Q: What does r2SCAN give for Al2PAs (space group P3m1) (+1.2% biaxial strain in the (11-20) plane)?
A: The hole mass (harmonic mean over directions) is 0.351 m_e, the energy relative to the unstrained cell is 3.333 meV/atom and the mean in-plane stress, positive in tension is 2.035 GPa.

Q: What does PW91 give for scandium yttrium aluminum nitride (ScYAlN3) (space group P3m1)?
A: The hole mass (harmonic mean over directions) is 0.435 m_e.

Task: estimate the LDA result for zinc-blende SiGe (external pressure of 1 GPa).
Answer: hole mass (harmonic mean over directions) 0.167 m_e

Task: estimate the r2SCAN result for zinc-blende ZnS (space group F-43m) (at 4.5 GPa).
Answer: hole mass (harmonic mean over directions) 0.395 m_e
Experiment gives ZnS (zincblende, F-43m) at ambient pressure a hole mass of 0.59 m_e (300 K).

Q: What does LDA give for NaN3 (space group R-3m) (+3% uniaxial strain along [0001], other dimensions held)?
A: The hole mass (harmonic mean over directions) is 2.089 m_e, the energy relative to the unstrained cell is 3.935 meV/atom and the uniaxial stress, positive in tension is 3.453 GPa.

Task: estimate the LDA result for zinc-blende GaP (space group F-43m) (-2.4% biaxial strain in the (001) plane).
Answer: hole mass (harmonic mean over directions) 0.204 m_e
In the lab, unstrained GaP (sphalerite, F-43m) shows a hole mass of 0.67 m_e.

Task: estimate the vdW-DF-cx result for MgAl2GeN4 (space group I-4) (in the unit cell of MgGa2GeN4) (remark: doubtful).
Answer: hole mass (harmonic mean over directions) 1.572 m_e

Q: What does PBE+D2 give for 3C-SiC (applied [001]–[110] shear of +3.6%)?
A: The hole mass (harmonic mean over directions) is 0.520 m_e, the energy relative to the unstrained cell is 10.31 meV/atom and the shear stress is 8.895 GPa.
In the lab, unstrained SiC (3C, F-43m) shows a hole mass of 0.45 m_e.

Task: estimate the revPBE result for hexagonal diamond Si (space group P63/mmc) (at 8 GPa).
Answer: hole mass (harmonic mean over directions) 0.276 m_e
When Si (phase not stated) at ambient pressure is measured, the hole mass is 0.16 m_e (lowest hole mass).

Q: What does AM05 give for wurtzite AlP?
A: The hole mass (harmonic mean over directions) is 0.435 m_e.

Task: estimate the PBEsol result for Sr2ZnN2 (space group I4/mmm) (remark: doubtful).
Answer: hole mass (harmonic mean over directions) 0.745 m_e

Q: What does PBEsol give for chalcopyrite-type LiPN2 ([100] axis strained uniaxially by -1%) (remark: doubtful)?
A: The hole mass (harmonic mean over directions) is 1.275 m_e.

Q: What does revPBE+D3(BJ) give for cubic antiperovskite Ca3NSb?
A: The hole mass (harmonic mean over directions) is 0.158 m_e.

Q: What does LAK give for Al3PSb2 (space group I-4m2) (applied [001]–[100] shear of +3.38%)?
A: The hole mass (harmonic mean over directions) is 0.255 m_e.

Q: What does r2SCAN give for BeH2 (space group P3121)?
A: The hole mass (harmonic mean over directions) is 4.745 m_e.

Q: What does mBJ give for ZrSiC2 (space group R3m)?
A: The hole mass (harmonic mean over directions) is 0.778 m_e.

Q: What does r2SCAN give for wurtzite AlN?
A: The hole mass (harmonic mean over directions) is 0.660 m_e.

Q: What does WC give for sphalerite ZnTe (external pressure of 2 GPa)?
A: The hole mass (harmonic mean over directions) is 0.188 m_e.
In experiments on ZnTe (F-43m) at ambient pressure, the hole mass is 0.6 m_e (300 K).

Q: What does PBE give for gold sulfide (Au2S) (space group Pn-3m) (external pressure of 4 GPa)?
A: The hole mass (harmonic mean over directions) is 0.448 m_e.

Task: estimate the PBEsol result for rock-salt CaO (+1.2% (001) biaxial strain).
Answer: hole mass (harmonic mean over directions) 0.821 m_e, energy relative to the unstrained cell 2.724 meV/atom and mean in-plane stress, positive in tension 2.856 GPa

Q: What does GLLB-SC give for NaNCO (space group R3m) (-1% (0001) biaxial strain)?
A: The hole mass (harmonic mean over directions) is 2.195 m_e.

Task: estimate the PBEsol+D3(BJ) result for AlBPSb (space group P3m1) (external pressure of 6 GPa).
Answer: hole mass (harmonic mean over directions) 0.297 m_e

Q: What does r²SCAN+D3(BJ) give for brucite-type H2CdO2 (-2.4% (0001) biaxial strain) (remark: doubtful)?
A: The hole mass (harmonic mean over directions) is 1.132 m_e.

Q: What does PBE give for marcasite-type RuAs2 (space group Pnnm)?
A: The hole mass (harmonic mean over directions) is 0.288 m_e.